Computed values

orthorhombic Ir3CoSi2 (Pmc21, No. 26) by GGA-PBEsol → E_form -0.5 eV atom⁻¹
trigonal BeHg2Te3 (P3m1, No. 156) by DFT-LDA → E_form -0.2 eV atom⁻¹